First-principles data

Formula; Symmetry; Method; Result
Pd3P2Se6S2; P-3m1; a photodiode's simulation (drift-diffusion, with HSE06's gap and AMSET on r²SCAN's bands); "efficiency-bandwidth product 0.00 GHz; quantum efficiency under 630 nm illumination 0.00 %"
CuCeRbSe3; Cmcm, No. 63; a photodiode's simulation (drift-diffusion, with HSE06's gap and carriers and r²SCAN+rVV10's spectrum); "efficiency-bandwidth product 0.00 GHz; quantum efficiency under 980 nm illumination 0.00 %"
AgCoO2 (silver cobaltite); P63/mmc, No. 194; a photodiode's simulation (drift-diffusion, with HSE06's gap and AMSET on r²SCAN+U's bands); "efficiency-bandwidth product 0.00 GHz; quantum efficiency under 530 nm illumination 0.00 %"
SnGeO3; R-3, No. 148; a photodiode's simulation (drift-diffusion, with HSE06's gap and AMSET on r²SCAN's bands); "efficiency-bandwidth product 0.00 GHz; quantum efficiency under 355 nm illumination 0.00 %"